DFT results

DFT-r2SCAN predicts that Y8As3S4 in C2/m has a density of states at the Fermi energy of 0.36 per eV per atom. DFT-HSE06 gives Ni4SnSe8 in F-43m a maximum absolute site-projected moment within Ni spheres of 1.14 μB and a maximum absolute site-projected moment within Se spheres of 0.15 μB. DFT-r2SCAN predicts that ScCoZn in Imma has a G of 54.1 GPa, a Young's modulus E of 140 GPa, a ν of 0.29, a ρ_calc of 6.22 g/cc, a bulk modulus −V(∂P/∂V) of 110 GPa and an AU of 0.40. DFT-r2SCAN predicts that EuAuAl6 in P4/mmm has an average Bader volume of Eu of 21.0 Å3, an average Bader volume of Au of 37.7 Å3 and an average Bader volume of Al of 16.2 Å3. DFT-r2SCAN gives LaMg5Ge2 in Immm (remark: metallic, and in good metals electrons carry most of the heat) a Pugh's ratio B/G of 1.49, a longitudinal speed of sound of 5.24 km/s, a shear sound velocity of 3.12 km/s, an average speed of sound of 3.45 km/s, a Debye temperature (ΘD) of 363 K and a lower limit of lattice thermal conductivity of 0.80 W/mK. r2SCAN+rVV10 predicts that C7H4AgBrO3 in P21/c has a cell volume per atom of 11 Å^3/atom. DFT-r2SCAN predicts that LiSr2PtO6 in P21/c has an average Bader volume of Li of 2.8 Å3, an average Bader volume of Sr of 15.8 Å3, an average Bader volume of Pt of 10.3 Å3 and an average Bader volume of O of 12.9 Å3. r2SCAN+U shifted to the HSE06 gap predicts that ZnMn2F6 in P42/mnm has a n(E ⊥ c) at 589 nm of 1.51 and an index of refraction along c at a wavelength of 589 nm of 1.53. DFT-r2SCAN predicts that FeRh12B6 in Im-3 has a density of states at the Fermi energy of 0.47 per eV per atom. DFT-r2SCAN gives La2YAg2 in P21/m a cell volume per atom of 28 Å^3/atom. DFT-r2SCAN predicts that Ca2Cu3AgAs4 in P-4m2 has an ε″ (interband, 3 eV) of 11 and an ε″ (interband, 5 eV) of 7.4. r2SCAN+U gives In2CrF6 in P-1 a DOS effective mass md* of the conduction band of 1.7 m₀, an effective density of states at the conduction band edge at 300 K of 5.4e+19 cm^-3, an energy offset of the next same-spin conduction band of 0.84 eV, a hole effective mass of 13 m₀, a hole density-of-states effective mass of 11 m₀ and an effective density of states in the valence band at 300 K of 9.1e+20 cm^-3. DFT-r2SCAN gives Ce3Ru2Au2Si4 in Immm a cell volume per atom of 20 Å^3/atom. DFT-r2SCAN gives Ba3Sc2MoO9 in P-3m1 a number of 2p electrons per oxygen atom in filled states of 5.1 and an occupied O 2p band center relative to the valence band maximum of -1.92 eV. DFT-r2SCAN predicts that Eu3TaO6 in R-3 has a ħω_p of 0.34 eV, a square root of the mean-square Fermi velocity of 0.22 ×10⁵ m/s, a bulk resistivity × electron mean free path of 103 ×10⁻¹⁶ Ω m², a smallest principal plasma frequency of 0.27 eV, a highest plasma frequency ωp in any direction of 0.37 eV and a ρλ along the most favorable axis of 90.1 ×10⁻¹⁶ Ω m². r2SCAN+rVV10 gives RbTl2Br4 in P2/m an occupied Br 4p band center relative to the valence band maximum of -2.13 eV.